formula & symmetry & case & theory & ionization potential [eV] & experimental value \\
\hline
AsGa3P2 & Imm2, no. 44 & (010) surface, 17.8 Å thick layer & RPBE & 5.1 & - \\
ordered CdS0.5Se0.5 & R3m, no. 160 & (11-20) surface, 8.4 Å thick layer & HSE06@PBE & 6.4 & - \\
C2FSc3 & P-3m1, no. 164 & (11-20) surface, 9.9 Å thick layer & HSE06 & 3.6 & - \\
cubic cadmium selenide & F-43m, no. 216 & (110) surface, 8.7 Å thick layer & HSE06@PBE & 6.3 & CdSe (wurtzite, P63mc): ionisation energy 6.62 eV ((110) face, photothreshold) \\